Computed values

r2SCAN run on Nb3 Pt4 Si4 W1 (Pm) finished: mean distance d_avg of the 13 nearest atoms from the W site = 2.877 Å